Ti2Al5 (C2/m), (100) surface, 5.7 Å film; r2SCAN-L; work function φ: 3.39 eV
MnNi3 (I4/mmm), (100) surface, 8.8 Å film; DFT-PBEsol; work function φ: 4.75 eV
BaRhIrSn2 (P4/nmm), (100) surface, 9.2 Å film; DFT-HSE06; work function φ: 3.56 eV
NbPd<sub>8</sub> (I4/mmm), (100) face, 4.1-Å-thick slab; r2SCAN+D3(BJ)-ATM; work function φ: 4.63 eV
MnSeF (P3m1), isolated sheet, 3L; rVV10 (remark: doubtful); work function φ: 5.27 eV
V<sub>3</sub>Te<sub>2</sub> (I4/mmm), isolated sheet, 2L; r2SCAN+rVV10; work function φ: 4.01 eV
MoFe<sub>4</sub> (I4/mmm), (001) face, 14.5-Å-thick slab; TASK (remark: doubtful); work function φ: 3.29 eV
TiNbMo (P3m1), (11-20) face, 11.2-Å-thick slab; r2SCAN+D3(BJ)-ATM+SOC; work function φ: 4.51 eV
SrPdAl<sub>3</sub>, (100)-oriented film, roughly 13 Å in thickness, outermost Al sites occupied by Ga; DFT-r2SCAN; work function φ: 3.77 eV
Pd2In3, (100) film, about 11 Å thick, with Tl for the outermost In; DFT-PBEsol; work function φ: 4.34 eV
IrNi<sub>4</sub>, (100)-oriented film, ≈8-Å-thick layer, film plane {310} in the underlying cubic frame, outermost Ni exchanged for Cu; HISS (remark: doubtful); work function φ: 4.50 eV
TaMo (P4/nmm), (100) face, 9.6-Å-thick slab; HSE12s; work function φ: 3.76 eV
BaAgSi (P6<sub>3</sub>/mmc), (11-20) face, 6.6-Å-thick slab; HISS; work function φ: 2.97 eV
TiWCr<sub>2</sub>N<sub>2</sub> (P4mm), (110) face, 6.2-Å-thick slab; DFT-HSE06; work function φ: 3.96 eV
SrPtAuAl5 (Imm2), (100) surface, 4.1 Å film; vdW-DF2; work function φ: 3.37 eV
VWTaC3 (P3m1), (11-20) surface, 6.1 Å film; DFT-PBEsol; work function φ: 4.47 eV
Ni<sub>3</sub>GaTe<sub>2</sub>, tin substituting for gallium (Sn<sub>Ga</sub>) in a sheet, dopant: Sn, 11.1%; DFT-r2SCAN; work function φ: 4.34 eV
Ir3Co (Imm2), (100) surface, 8.1 Å film; HSE12s (remark: doubtful); work function φ: 4.68 eV
Sc<sub>5</sub>MoN<sub>6</sub> (C2/m), (010) face, 14.0-Å-thick slab; rev-vdW-DF2; work function φ: 2.85 eV
Sc<sub>2</sub>MoMn (P4mm), (110) face, 6.4-Å-thick slab; DFT-HSE06; work function φ: 3.57 eV
HfTa<sub>2</sub>Se<sub>6</sub> (C2/m), isolated sheet, 2L; optB88-vdW; work function φ: 5.11 eV
Sr<sub>2</sub>P (Fd-3m), (001) face, 12.5-Å-thick slab; MS-B86bl; work function φ: 2.51 eV
Hf<sub>3</sub>RuPd<sub>2</sub>, (110)-oriented film, roughly 9 Å in thickness, outermost Pd sites occupied by Rh; DFT-PBEsol; work function φ: 4.14 eV
SrCaAg (I4mm), (100) face, 9.5-Å-thick slab; DFT (LDA); work function φ: 2.26 eV